DFT results

With DD-PBE0 on HSE06 geometries, we obtain for Al on Y's site next to Hf on Y's site in cubic Y2O3 (space group Ia-3) (charge 0, spin 1/2, on the Y site with 6 O at a mean 2.28 Å and the Y site with 6 O at a mean 2.28 Å, about C1 symmetry, nucleus: Y with 6 O at 2.26 to 2.35 Å, 3.8 Å from the atom with the most spin) (remark: hardly checked against measurements for such a metal; the orbital term is left out, and may be large; the isotropic part lacks core polarization) a ⁸⁹Y isotropic hyperfine coupling constant of -21.1 MHz and an anisotropic ⁸⁹Y hyperfine parameter b (A∥ = a + 2b) of -2.64 MHz.